We ran HSE06 on a Ga dangling bond (backed by three N) with Si in place of the Ga near the interface of Si3N4 on the polar faces of Al0.25Ga0.75N (0.6 Å into the Al0.25Ga0.75N from interface 1, the metal face, (0001), of Al0.25Ga0.75N against Si3N4) (remark: one site in one model; the defect moves or rebonds away from this site; this method missed its lab check) and found that its trap energy ET − EV for the +2/+1 transition, with respect to the Al0.25Ga0.75N valence band is 2.37 eV.
When the N_O centre near the interface of Al2O3-capped Al0.25Ga0.75N(0001) (4.7 Å deep in a-Al2O3 on Ga-face Al0.25Ga0.75N (0001), interface 1, 3 Al neighbours) is calculated with HSE06 (remark: one site in one model; this method missed its lab check), the trap energy ET − EV for the 0/-1 transition, with respect to the Al0.25Ga0.75N valence band is 1.33 eV, the depth of the (0/-1) level below the Al0.25Ga0.75N conduction band minimum is 2.38 eV, the defect level (0/-1) above EV of a-Al2O3 is 1.93 eV and the (0/-1) charge transition level below the CBM of amorphous Al2O3 is 3.51 eV.
When a Ga vacancy near the interface of SiO2 on the polar faces of Al0.25Ga0.75N (3.9 Å into the Al0.25Ga0.75N from interface 2, the N face, (000-1), of Al0.25Ga0.75N against SiO2, at a site bonded to 4 N) is calculated with TASK (remark: one site in one model; the defect moves or rebonds away from this site; not converged with the cell's size; the same calculation in HSE06 missed its lab check), the trap energy ET − EV for the +3/+2 transition, with respect to the Al0.25Ga0.75N valence band is 0.63 eV.